tungsten molybdenum nitride WMo7N8 [#156] / revPBE / DOS near E_F (about ±0.4 eV) 0.405 states/eV per atom
W-Co-Ni compound WCoNi2 [#47] / r2SCAN+rVV10 (remark: not the ground state) / DOS near E_F (about ±0.4 eV) 0.896 states/eV per atom / largest local magnetic moment (spin contribution) 1.656 μB